First-principles data

r2SCAN+U gives MnPdTeO$_{6}$ (P-31c) (at 600 K) a cutoff frequency for 50% of the phonon heat transport in 100 nm grains of 98 1/cm and a cutoff frequency for 90% of the phonon heat transport in 100 nm grains of 226 1/cm.